Simulation summary

Calculations on Al on C's site next to N on C's site in C (space group Fd-3m) (charge +1, spin 1/2, about Cs symmetry, nucleus: C with 4 C at 1.52 to 1.55 Å, 2.36 Å from the atom with the most spin, mean of 2 alike, the higher in isotropic coupling's size of 2 such) with PBEsol on HSE06 geometries (remark: probably depends on the cell's size) yield an isotropic ¹³C hyperfine coupling constant of 5.35 MHz, a dipolar ¹³C hyperfine coupling constant T (A∥ = a_iso + 2T) of 2.80 MHz and a Voronoi spin population of the atom of 0.019 electrons.